DFT results

Q: What does r2SCAN meta-GGA give for TiMnCu4In2 intermetallic in P4/mmm?
A: The plasma energy is 4.19 eV, the root mean square (RMS) electron velocity on the Fermi surface is 4.99 ×10⁵ m/s, the ρλ is 15.5 ×10⁻¹⁶ Ω m², the smallest principal plasma frequency is 4.03 eV, the maximum plasma energy ħω_p is 4.50 eV and the ρ × λ (best axis) is 12.7 ×10⁻¹⁶ Ω m².

Task: estimate the r2SCAN meta-GGA result for AgMn2Se4 (silver manganese selenide) in Fd-3m.
Answer: plasma energy 2.23 eV, root mean square (RMS) electron velocity on the Fermi surface 3.31 ×10⁵ m/s, ρλ 36.5 ×10⁻¹⁶ Ω m² and transport spin polarization 100 %

Q: What does r2SCAN meta-GGA give for Y4C2TeS in P-6m2?
A: The plasma energy is 1.57 eV, the root mean square (RMS) electron velocity on the Fermi surface is 3.89 ×10⁵ m/s, the ρλ is 82.6 ×10⁻¹⁶ Ω m², the smallest principal plasma frequency is 0.54 eV, the maximum plasma energy ħω_p is 1.88 eV and the ρ × λ (best axis) is 58.4 ×10⁻¹⁶ Ω m².

Task: estimate the r2SCAN meta-GGA result for Sr3La intermetallic in P63/mmc.
Answer: plasma energy 1.72 eV, root mean square (RMS) electron velocity on the Fermi surface 2.01 ×10⁵ m/s, ρλ 40.2 ×10⁻¹⁶ Ω m², smallest principal plasma frequency 1.21 eV, maximum plasma energy ħω_p 2.44 eV and ρ × λ (best axis) 21.8 ×10⁻¹⁶ Ω m²